Calculated properties

[GGA-PBE] LiBiI4 [Imma], (110) surface, 12.5 Å film: ionization potential (IP) = 6.23 eV